First-principles data

Within LDA, FeB-type ZrGe (at 2 GPa) is found to have a mean density of states in a window of roughly ±0.2 eV centred on E_F of 0.247 states/eV per atom.

Within PET-MAD-S 1.6+D3(BJ) (machine-learned potential), Mg2SnTe4 in I-42m is found to have a polycrystalline shear modulus in the Voigt-Reuss-Hill approximation of 11.52 GPa, an E_VRH of 29.66 GPa, an elastic tensor component C11 of 31.55 GPa, an elastic tensor component C12 of 13.14 GPa, an elastic tensor component C13 of 22.48 GPa and an elastic tensor component C33 of 37.28 GPa.

Within r²SCAN, CaMn2O3 in Immm is found to have a magnetic moment per atom of 1.67 μB/atom.

MgIn2HfO6 in R-3 (-0.5% uniaxial strain along [1-100]) was studied in GGA-PBEsol, where its electron band mass equals 0.33 m₀.

La4BiAs2Te in P2/m was studied in HSE12 (remark: without LO-TO splitting), where its highest Γ-point phonon frequency equals 165 cm^-1.

C9H9ClN2O2 in P-1 (+2.4% biaxial strain in the (001) plane, other dimensions held) was studied in HSE06+D3(BJ) (remark: doubtful: the cell isn't fully relaxed), where its theoretical VBM–CBM gap equals 3.53 eV.

Ag2CuNTe4 in I-42m was studied in MACE-MPA-0 (machine-learned potential), where its atomic volume equals 26.7 Å³/atom.

NiMn2TiO6 in R3 was studied in optB88-vdW, where its maximum site-projected spin moment equals 3.906 μ_B.

Within GGA-PBEsol, inverse perovskite La3InN (+1.5% biaxial strain in the (001) plane) (remark: without LO-TO splitting) is found to have a highest Γ-point phonon frequency of 327 cm^-1.

Sr2AlNbO6 in Fm-3m (-1.5% biaxial strain in the (001) plane) was studied in HSE, where its theoretical direct gap E_g,dir equals 4.559 eV, its energy relative to the unstrained structure equals 5.991 meV atom⁻¹ and its avg. in-plane stress (+ = tension) equals -5.620 GPa.

CuTiO3 in Pnma was studied in PET-OMat-S (machine-learned potential), where its atomic volume equals 10.3 Å³/atom.

Within HSE, CaLa2O4 in Fd-3m (on the lattice of CaY2O4) is found to have a theoretical VBM–CBM gap of 5.12 eV.

Within vdW-DF, ReSnS2Se2 in P-3m1 is found to have a magnetic moment per atom of 0.15 μB/atom.

ZrO2 in P3121 was studied in WC (remark: doubtful), where its hole effective mass (harmonic mean over directions) equals 1.986 m₀.

Within r²SCAN, BaAg2MnS4 in I222 is found to have a formation energy per atom of -0.92 eV atom⁻¹.

Within r²SCAN, ordered Rb0.5Li0.5O3 in C2/m is found to have a D_calc of 2.814 g/cm³, an average nearest-neighbor distance of 1.591 Å, a unit-cell parameter a of 6.189 Å, a lattice parameter b of 5.493 Å, a c-axis length of 6.559 Å and an angle between the a and c axes of the conventional cell of 94.29 deg.

Ga4S4SeTe in C2/m (at 12 GPa) was studied in GGA-PBEsol, where its distance from Se to its farthest first-shell neighbor equals 2.901 Å and its change in cell volume equals -12.22 %.

NbFe2Ni5 in I4/mmm was studied in GGA-PBEsol, where its polycrystalline transverse sound velocity equals 3.204 km s⁻¹ and its θ_D from the mean sound velocity equals 474.3 K.

MgReF6 in R-3 (at 10 GPa) was studied in GGA-PBEsol, where its magnetic moment per atom equals 0.38 μB/atom.

BaSrNb4O12 in P2/m (+1.2% biaxial strain in the (100) plane) was studied in BEEF-vdW (remark: doubtful), where its hole effective mass (harmonic mean over directions) equals 1.859 m₀.

Within LDA, Ga2STe2 in C2/m is found to have a hole effective mass (harmonic mean over directions) of 0.388 m₀.

Within GFN1-xTB (tight binding), B4NP2As in P3m1 is found to have a lowest Γ-point phonon frequency excluding acoustic modes (imaginary reported as negative) of 115.0 cm^-1.

In the lab, GaAs (F-43m) shows a Poisson's ratio of 0.24. SC16 GaAs in Pa-3 was studied in r²SCAN (remark: doubtful: two programs disagree under PBEsol), where its ν (Hill average) equals 0.201.

Within r²SCAN, BaTi2TlO6 in Cm is found to have a mean density of states in a window of roughly ±0.2 eV centred on E_F of 0.446 states/eV per atom.

Within GGA-PBEsol, InGaCdO4 in R3m (on the lattice of InGaZnO4) is found to have a lowest Γ-point phonon frequency excluding acoustic modes (imaginary reported as negative) of 48.93 cm^-1.

Within r²SCAN, VPt in Pm-3m (on the lattice of TiPt) (remark: doubtful: two programs disagree under PBEsol) is found to have a 589 nm reflectivity of 64.29 %, a refractive index at 589 nm of 1.534, a refractive index at 193 nm of 1.434 and an extinction coefficient κ (λ = 193 nm) of 2.224.

PdCu in Pnma was studied in AM05 (remark: doubtful: it includes the strain energy of another functional's geometry), where its relative energy E_rel vs. the CsCl-type polymorph equals 22.83 meV atom⁻¹.

MgHg4STe4 in I-4m2 was studied in GGA-PBEsol, where its lowest Γ-point phonon frequency excluding acoustic modes (imaginary reported as negative) equals 13.88 cm^-1.

Ti3Ru2Ir in I4/mmm (+2.4% biaxial strain in the (001) plane, other dimensions held) was studied in r²SCAN, where its average nearest-neighbor distance equals 2.700 Å, its minimum first-shell coordination distance d_min of Ti equals 2.696 Å and its distance from Ti to its farthest first-shell neighbor equals 3.151 Å.

ordered Ta0.5Nb0.5Te4 in P422 was studied in AM05, where its atomic volume equals 29.0 Å³/atom.

MgSn2Bi2 in R-3m was studied in r²SCAN, where its atomic volume equals 30.1 Å³/atom.

Within SevenNet-l3i5 (machine-learned potential), NdGa2Sb in P4/mmm (remark: without LO-TO splitting) is found to have a highest Γ-point phonon frequency of 118 cm^-1.